Simulation summary

Calculations on YAlB2O6 [R-3, rhombohedral] with SevenNet-0 (machine-learned potential) yield a bulk modulus B0 of 155 GPa.
With DFT (PBEsol), we obtain for CoAu3In2 [Cm, monoclinic] an Au-site bond length averaged over the 12 nearest neighbours of 3.018 Å.